Calculated properties

Within r2SCAN, ScAg6Zn5 (Cmmm) is found to have an interband imaginary permittivity ε″ at 0.5 eV of 92, an interband imaginary permittivity ε″ at 0.75 eV of 65, an interband imaginary permittivity ε″ at 1 eV of 59, an interband imaginary permittivity ε″ at 1.25 eV of 39, an interband imaginary permittivity ε″ at 1.5 eV of 31 and an interband imaginary permittivity ε″ at 2 eV of 21.
Within r2SCAN, LaPdAl4 (Pmma) is found to have an interband imaginary permittivity ε″ at 3 eV of 18 and an interband imaginary permittivity ε″ at 5 eV of 7.5.
ScCuAgGa (F-43m) was studied in r2SCAN, where its interband imaginary permittivity ε″ at 3 eV equals 12 and its interband imaginary permittivity ε″ at 5 eV equals 11.
V2Ru3In (P4/mmm) was studied in r2SCAN, where its interband imaginary permittivity ε″ at 0.5 eV equals 36, its interband imaginary permittivity ε″ at 0.75 eV equals 25, its interband imaginary permittivity ε″ at 1 eV equals 30, its interband imaginary permittivity ε″ at 1.25 eV equals 40, its interband imaginary permittivity ε″ at 1.5 eV equals 44 and its interband imaginary permittivity ε″ at 2 eV equals 38.
La2YMg3Ir2Pt (Amm2) was studied in r2SCAN, where its interband imaginary permittivity ε″ at 0.5 eV equals 72, its interband imaginary permittivity ε″ at 0.75 eV equals 59, its interband imaginary permittivity ε″ at 1 eV equals 45, its interband imaginary permittivity ε″ at 1.25 eV equals 33, its interband imaginary permittivity ε″ at 1.5 eV equals 25 and its interband imaginary permittivity ε″ at 2 eV equals 19.
Ba2Zn3InGa4 (P-4m2) was studied in r2SCAN, where its interband imaginary permittivity ε″ at 0.5 eV equals 49, its interband imaginary permittivity ε″ at 0.75 eV equals 26, its interband imaginary permittivity ε″ at 1 eV equals 18, its interband imaginary permittivity ε″ at 1.25 eV equals 17, its interband imaginary permittivity ε″ at 1.5 eV equals 18 and its interband imaginary permittivity ε″ at 2 eV equals 20.
Fe4Co5 (I4/mmm) was studied in r2SCAN, where its interband imaginary permittivity ε″ at 0.5 eV equals 35, its interband imaginary permittivity ε″ at 0.75 eV equals 21, its interband imaginary permittivity ε″ at 1 eV equals 17, its interband imaginary permittivity ε″ at 1.25 eV equals 13, its interband imaginary permittivity ε″ at 1.5 eV equals 15 and its interband imaginary permittivity ε″ at 2 eV equals 16.
Within r2SCAN, Sc4SnAsSe2 (P2/m) is found to have an interband imaginary permittivity ε″ at 0.5 eV of 8.3, an interband imaginary permittivity ε″ at 0.75 eV of 7.8, an interband imaginary permittivity ε″ at 1 eV of 10, an interband imaginary permittivity ε″ at 1.25 eV of 10, an interband imaginary permittivity ε″ at 1.5 eV of 13 and an interband imaginary permittivity ε″ at 2 eV of 12.
Ti4NbCo5 (P4/mmm) was studied in r2SCAN, where its interband imaginary permittivity ε″ at 0.5 eV equals 44, its interband imaginary permittivity ε″ at 0.75 eV equals 29, its interband imaginary permittivity ε″ at 1 eV equals 17, its interband imaginary permittivity ε″ at 1.25 eV equals 14, its interband imaginary permittivity ε″ at 1.5 eV equals 17 and its interband imaginary permittivity ε″ at 2 eV equals 20.
SrZnIn2 (Cmcm) was studied in r2SCAN, where its interband imaginary permittivity ε″ at 3 eV equals 13 and its interband imaginary permittivity ε″ at 5 eV equals 4.3.
Ag2CuSnS4 (I-4) was studied in r2SCAN, where its interband imaginary permittivity ε″ at 0.5 eV equals 17, its interband imaginary permittivity ε″ at 0.75 eV equals 7.3, its interband imaginary permittivity ε″ at 1 eV equals 3.0, its interband imaginary permittivity ε″ at 1.25 eV equals 1.3, its interband imaginary permittivity ε″ at 1.5 eV equals 0.86 and its interband imaginary permittivity ε″ at 2 eV equals 1.1.
LaZnSi2 (I4_1/amd) was studied in r2SCAN, where its interband imaginary permittivity ε″ at 0.5 eV equals 74, its interband imaginary permittivity ε″ at 0.75 eV equals 51, its interband imaginary permittivity ε″ at 1 eV equals 43, its interband imaginary permittivity ε″ at 1.25 eV equals 41, its interband imaginary permittivity ε″ at 1.5 eV equals 37 and its interband imaginary permittivity ε″ at 2 eV equals 22.
AgCo2Se4 (Fd-3m) was studied in r2SCAN, where its interband imaginary permittivity ε″ at 3 eV equals 9.0 and its interband imaginary permittivity ε″ at 5 eV equals 3.5.
Within r2SCAN, YTaSn (P4/nmm) is found to have an interband imaginary permittivity ε″ at 3 eV of 14 and an interband imaginary permittivity ε″ at 5 eV of 7.9.
Ta2Nb3Mo2 (R-3m) was studied in r2SCAN, where its interband imaginary permittivity ε″ at 3 eV equals 20 and its interband imaginary permittivity ε″ at 5 eV equals 21.
SrPd3Sb (Imma) was studied in r2SCAN, where its interband imaginary permittivity ε″ at 3 eV equals 10 and its interband imaginary permittivity ε″ at 5 eV equals 4.4.
Within r2SCAN+U, Ca2NiCoO6 (I4/m) is found to have an interband imaginary permittivity ε″ at 0.5 eV of 20, an interband imaginary permittivity ε″ at 0.75 eV of 16, an interband imaginary permittivity ε″ at 1 eV of 18, an interband imaginary permittivity ε″ at 1.25 eV of 14, an interband imaginary permittivity ε″ at 1.5 eV of 9.4 and an interband imaginary permittivity ε″ at 2 eV of 11.
HfZrNiSi2 (C2/m) was studied in r2SCAN, where its interband imaginary permittivity ε″ at 0.5 eV equals 46, its interband imaginary permittivity ε″ at 0.75 eV equals 32, its interband imaginary permittivity ε″ at 1 eV equals 28, its interband imaginary permittivity ε″ at 1.25 eV equals 23, its interband imaginary permittivity ε″ at 1.5 eV equals 23 and its interband imaginary permittivity ε″ at 2 eV equals 21.
Within r2SCAN+rVV10, Ta2WS6 (C2/m) is found to have an interband imaginary permittivity ε″ at 3 eV of 4.4 and an interband imaginary permittivity ε″ at 5 eV of 8.1.
Sc5Pt4Ge6 (Immm) was studied in r2SCAN, where its interband imaginary permittivity ε″ at 0.5 eV equals 33, its interband imaginary permittivity ε″ at 0.75 eV equals 24, its interband imaginary permittivity ε″ at 1 eV equals 20, its interband imaginary permittivity ε″ at 1.25 eV equals 18, its interband imaginary permittivity ε″ at 1.5 eV equals 19 and its interband imaginary permittivity ε″ at 2 eV equals 20.
PrNiGa (Pnma) was studied in r2SCAN, where its interband imaginary permittivity ε″ at 3 eV equals 14 and its interband imaginary permittivity ε″ at 5 eV equals 7.7.
Within r2SCAN+U, Co2Pd2O7 (Fd-3m) is found to have an interband imaginary permittivity ε″ at 0.5 eV of 24, an interband imaginary permittivity ε″ at 0.75 eV of 15, an interband imaginary permittivity ε″ at 1 eV of 9.6, an interband imaginary permittivity ε″ at 1.25 eV of 7.0, an interband imaginary permittivity ε″ at 1.5 eV of 4.6 and an interband imaginary permittivity ε″ at 2 eV of 3.6.
Within r2SCAN, CrFe2B4 (Immm) is found to have an interband imaginary permittivity ε″ at 0.5 eV of 48, an interband imaginary permittivity ε″ at 0.75 eV of 42, an interband imaginary permittivity ε″ at 1 eV of 36, an interband imaginary permittivity ε″ at 1.25 eV of 27, an interband imaginary permittivity ε″ at 1.5 eV of 27 and an interband imaginary permittivity ε″ at 2 eV of 19.
Pt (R-3m) was studied in r2SCAN, where its interband imaginary permittivity ε″ at 0.5 eV equals 146, its interband imaginary permittivity ε″ at 0.75 eV equals 79, its interband imaginary permittivity ε″ at 1 eV equals 51, its interband imaginary permittivity ε″ at 1.25 eV equals 35, its interband imaginary permittivity ε″ at 1.5 eV equals 27 and its interband imaginary permittivity ε″ at 2 eV equals 19.
Within r2SCAN, La2MgZn3Ge4 (P-4m2) is found to have an interband imaginary permittivity ε″ at 3 eV of 20 and an interband imaginary permittivity ε″ at 5 eV of 7.1.
Zr2RhIn (P4/mmm) was studied in r2SCAN, where its interband imaginary permittivity ε″ at 3 eV equals 15 and its interband imaginary permittivity ε″ at 5 eV equals 16.
Within r2SCAN, HfV4Mn5 (P4/mmm) is found to have an interband imaginary permittivity ε″ at 3 eV of 22 and an interband imaginary permittivity ε″ at 5 eV of 9.4.
Within r2SCAN, filled skutterudite NdRu4Sb12 is found to have an interband imaginary permittivity ε″ at 0.5 eV of 11, an interband imaginary permittivity ε″ at 0.75 eV of 3.5, an interband imaginary permittivity ε″ at 1 eV of 8.0, an interband imaginary permittivity ε″ at 1.25 eV of 24, an interband imaginary permittivity ε″ at 1.5 eV of 17 and an interband imaginary permittivity ε″ at 2 eV of 19.
Within r2SCAN, LaIrGeP (P4/nmm) is found to have an interband imaginary permittivity ε″ at 3 eV of 12 and an interband imaginary permittivity ε″ at 5 eV of 10.
LaY2Cu2Ga2 (R-3m) was studied in r2SCAN, where its interband imaginary permittivity ε″ at 3 eV equals 11 and its interband imaginary permittivity ε″ at 5 eV equals 7.6.
Within r2SCAN, Ba2PdCu3Ge4 (P-4m2) is found to have an interband imaginary permittivity ε″ at 3 eV of 8.9 and an interband imaginary permittivity ε″ at 5 eV of 7.0.
BaPtZn2P (I4mm) was studied in r2SCAN, where its interband imaginary permittivity ε″ at 0.5 eV equals 13, its interband imaginary permittivity ε″ at 0.75 eV equals 12, its interband imaginary permittivity ε″ at 1 eV equals 7.2, its interband imaginary permittivity ε″ at 1.25 eV equals 6.4, its interband imaginary permittivity ε″ at 1.5 eV equals 9.7 and its interband imaginary permittivity ε″ at 2 eV equals 10.